Simulation summary

When Cs$_2$LiAlSb$_2$ in Ibam, orthorhombic is calculated with r²SCAN+rVV10, the G-modulus is 10.9 GPa and the Young's modulus is 27.7 GPa. We ran r2SCAN meta-GGA on NaSr$_2$AuO$_4$ in P4/mmm, tetragonal and found that its G-modulus is 51 GPa and its Young's modulus is 130 GPa. We ran r2SCAN meta-GGA on SnSiF$_6$ in P1, triclinic and found that its G-modulus is 15.4 GPa and its Young's modulus is 39 GPa. We ran r2SCAN meta-GGA on URe$_3$C in Pm-3m, cubic and found that its G-modulus is 146 GPa and its Young's modulus is 378 GPa. When NpTc$_3$C in Pm-3m, cubic is calculated with r2SCAN meta-GGA, the G-modulus is 114 GPa and the Young's modulus is 295 GPa. We ran r2SCAN meta-GGA on ThFe$_2$B$_6$ in Immm, orthorhombic (NM calculation) and found that its G-modulus is 195 GPa and its Young's modulus is 467 GPa. When Ag$_2$O$_3$ (silver(III) oxide) in Fdd2, orthorhombic is calculated with r2SCAN meta-GGA, the G-modulus is 39 GPa and the Young's modulus is 102 GPa. We ran r2SCAN meta-GGA on (H3O)LiSO4 in R3 and found that its G-modulus is 9.8 GPa and its Young's modulus is 26 GPa. We ran r2SCAN meta-GGA on LuNbC$_2$ in R-3m, rhombohedral and found that its G-modulus is 170.5 GPa and its Young's modulus is 407 GPa. When Na$_{24}$BeTe$_7$F$_{12}$ in Amm2, orthorhombic is calculated with r2SCAN meta-GGA, the G-modulus is 23 GPa and the Young's modulus is 57 GPa. When Ba$_3$Ti$_3$O$_6$(BO$_3$)$_2$ in P31m, trigonal is calculated with r2SCAN meta-GGA, the G-modulus is 48 GPa and the Young's modulus is 128 GPa. We ran r2SCAN meta-GGA on GdCo2B2C in I4/mmm and found that its G-modulus is 85.5 GPa and its Young's modulus is 222 GPa.